Crystal, Space group, Theory, Double refraction, Refr. index
Ra₂SrI₆, P3̄m1, "r2SCAN, of the electrons alone", 0.002, 1.879
RbSe, P6̄2m, "r2SCAN, of the electrons alone", 0.283, 1.814